According to DFT-PBEsol, a neutral Zr antisite on the Te site in Zr6AlTe2 (P31m) (periodic cell with 27 atoms) has a DOS near EF (about ±0.4 eV) of 0.783 states/eV per atom. According to rMS-RPBEl, a neutral Cl interstitial in Sn2F3Cl (P213) (24-atom supercell, referenced to the pure elements) (remark: doubtful: it includes the strain energy of another functional's geometry) has a formation energy of 0.87 eV.